Computed values

Within HSE06 ΔSCF on r²SCAN+rVV10 geometries, a surface Si atom (bonded to 3 Si, and to O of the adsorbate; 0.4 Å below the adsorbate-free surface's top heavy atom) beside intact adsorbed Cr(CO)6 on bare Si(100) slab with p(2×2) dimer buckling (at a coverage of 0.85/nm²) (remark: its lab check passed, but had no case like this; less sure, as electrons probably drifted into a level that the hole pulls down) is found to have a Si 2p3/2 BE (vs. E_vac of the adsorbate-free surface, one-point calibration to experiment) of 105.43 eV and a ΔE_B(Si 2p3/2) relative to the substrate line of 1.13 eV.